Simulation summary

ZrAuCu (P-6m2) by PBEsol => E_form -0.42 eV/atom